Calculated properties

- orthorhombic Y7Zn3 (Amm2): r2SCAN electrons outside the atoms per formula unit 0.24
- monoclinic Cs2GeS3 (C2/m): r2SCAN+rVV10 mean Bader basin volume (Cs) 38.9 Å³, mean Bader basin volume (Ge) 13.4 Å³, mean Bader basin volume (S) 36.0 Å³
- monoclinic TlLuGeS3 (P21/m): r2SCAN+rVV10 electron density of states mass 1.5 m_e, effective density of conduction states at 300 K 4.6e+19 per cm³, distance to the next conduction band 0.60 eV, hole mass 0.51 m_e, hole density of states mass 0.86 m_e, effective density of valence states at 300 K 2e+19 per cm³
- triclinic C10H20CaN2O8S2 (P-1): r2SCAN+rVV10 quadrupole coupling size (N) 3.31 MHz, highest NQR line (N) 2.74 MHz, field gradient Vzz (S) -2.63 ×10²¹ V/m², field gradient's asymmetry (S) 0.62, quadrupole coupling size (S) 4.42 MHz, highest NQR line (S) 2.34 MHz
- In4BiTe2 (I41/amd): r2SCAN+rVV10 states at the Fermi level 0.43 per eV per atom
- tetragonal EuFeOsP2 (I-4m2): r2SCAN net magnetic moment 0.00 μB/atom
- cubic ZnCoAl4O8 (F-43m): r2SCAN+U mean Bader basin volume (Zn) 10.2 Å³, mean Bader basin volume (Co) 10.6 Å³, mean Bader basin volume (Al) 3.2 Å³, mean Bader basin volume (O) 12.4 Å³
- monoclinic YBi3Ti3O12 (Pc): HSE06 calculated least direct gap 4.01 eV, calculated band gap with spin-orbit coupling 3.58 eV, calculated least direct gap with spin-orbit coupling 3.74 eV
- delta-VO(PO4): r2SCAN shifted to the HSE06 gap refractive index at long wavelengths 1.94, electronic permittivity 3.76, refractive index at 589 nm 2.01, birefringence at long wavelengths 0.003, birefringence at 589 nm 0.026, Abbe number 16
- cubic EuNiH3 (Pm-3m): r2SCAN states at the Fermi level 0.43 per eV per atom
- Sr3P2 (P-3m1): r2SCAN+rVV10 bulk modulus 36 GPa
- triclinic C15H19ClO3 (P-1): r2SCAN+rVV10 formation energy -0.25 eV/atom